Within HSE, ordered Ba2Zn0.5Cd0.5 [Cmmm] (-4.5% biaxial strain in the (001) plane) is found to have a theoretical E_gap of 0.00 eV.

Mo9W2Nb [Immm] was studied in DFT-LDA, where its theoretical E_gap equals 0.00 eV.

CuKCl2 [R-3m] (+2% biaxial strain in the (0001) plane, other dimensions held) was studied in B1WC, where its theoretical E_gap equals 4.76 eV.

ordered MgSe0.5Te0.5 [P3m1] was studied in B1WC, where its theoretical E_gap equals 2.62 eV.